{"formula": "Ta_4/AlN(10-10) (clean surface)", "case": "lowest form found, unreacted with the surface", "xc": "PBEsol", "remark": "the same calculation in r2SCAN+rVV10 missed its lab check; rests on an intact structure that is metastable against reacting with the surface; the flat form isn't level", "splitting energy into 2-atom + 2-atom adsorbed clusters [eV]": 3.56}
{"formula": "4-atom Ir cluster adsorbed on Si(111) whose top Si atoms each carry one CH3", "case": "lowest form found, unreacted with the surface", "xc": "r²SCAN+rVV10", "remark": "this method missed its lab check; rests on an intact structure that is metastable against reacting with the surface", "splitting energy into 2-atom + 2-atom adsorbed clusters [eV]": 4.72}